First-principles data

We ran r²SCAN+D3(BJ) on C$_{2}$O$_{6}$RbSc in #148 (remark: without LO-TO splitting) and found that its highest-frequency Γ mode without LO–TO splitting is 1428 cm^-1.
When TaTi$_{3}$ in #139 (fixed TaAl$_{3}$ cell) is calculated with PBEsol+DMFT, the largest persistent d-electron local moment in the paramagnet is 0.199 μB, the max. instantaneous d moment is 1.653 μB and the m*/m$_{band}$ is 1.177.
When AuLaSb$_{2}$ in #129 is calculated with r²SCAN (remark: without LO-TO splitting), the highest-frequency Γ mode without LO–TO splitting is 151 cm^-1.
When Ni$_{2}$Si$_{2}$Ti in #139 is calculated with GGA-PBEsol (remark: without LO-TO splitting), the highest-frequency Γ mode without LO–TO splitting is 558 cm^-1.